DFT results

[DFT-r2SCAN] amorphous-phase InGaZnO4, In atom (bonded to 6 O; 3.71 Å from the defect) at interstitial H (charge -1; as H on metal; nearest metals Zn at 1.7 Å, In at 1.8 Å, Zn at 2.8 Å, In at 2.8 Å and Ga at 2.9 Å) (remark: not checked against measurements; a learned potential made the glass; usually not the lowest form at this charge; without the cell's charged background, about 0.2 eV higher per unit of positive charge; with the core hole its sign may differ): initial-state In 1s core-level binding energy shift relative to the In average in the defect-free film = 0.13 eV, change in the atom's initial-state In 1s binding energy on introducing the defect = 0.08 eV
[transition-state theory on optB88-vdW//r2SCAN+rVV10] amorphous SiO2 with 4.1 OH/nm², reaction [C6H4N3]* + MoO2Cl2 → Cl* + [C6H4N3]MoO2Cl at a full inhibitor layer of benzotriazole (bound by benzotriazole + OH* → C6H4N3* + H2O; 2.1 per nm²), less one molecule per cell,, 1.45 nm² cell, gas at 10 Pa (remark: not checked against measurements; an unconfirmed saddle; one patch of a glass that a learned potential made; the reference layer relaxed to a lower form; the slab has a lower form; with estimated vibrations): log10 of the first-order rate constant for reaction of the adsorbed species, in s⁻¹, at 400 °C = 2.0
[PBEsol on r2SCAN geometries] ruthenium metal (Ru) (space group P63/mmc), I2 stacking fault on (0001), under 3% compressive strain along the plane's normal, counting the work against that constant stress (remark: not checked against measurements): planar fault energy = 819 mJ/m²
[HISS] baddeleyite-type hafnia, substitutional P impurity at the O site, on the O site with 4 Hf neighbours at a mean 2.20 Å, net spin 0 μB at charge +3 and 1 μB at charge +2, in a metastable form at charge +2 (remark: it has rearranged away from the named sites; one charge is never the lowest (negative U); this method missed its lab check): trap level E_t − E_v (3+/2+) = 5.17 eV, trap depth E_c − E_t (3+/2+) = 1.41 eV
[r2SCAN on HSE06 geometries] silicon (Si), S-vacancy complex (S_Si–V_Si), charge +1, spin 1/2, about Cs symmetry, nucleus: Si with 3 Si at 2.36 to 2.48 Å, 3.66 Å from the atom with the most spin, mean of 2 alike: Voronoi atomic spin population ρ = 0.029 electrons